Crystal	Space group	Theory	Result
orthorhombic Ac₄BCl₅	Immm, no. 71	r2SCAN+rVV10	minimum actinium–boron bond distance d_min 2.84 Å; minimum actinium–chlorine bond distance d_min 3.00 Å
monoclinic Cr₁₁Mo₅	Pm, no. 6	DFT-r2SCAN	shortest Cr–Cr bond length 2.59 Å; minimum molybdenum–chromium bond distance d_min 2.61 Å